Simulation summary

Crystal & Symmetry & Theory & Excess enthalpy over a mechanical mixture of P-31m CaSb$_{2}$O$_{6}$ and P-31m CaAs$_{2}$O$_{6}$ [meV per atom] \\
\hline
CaSbAsO$_{6}$ & P312, trigonal & PBE+D3 & 15.86 \\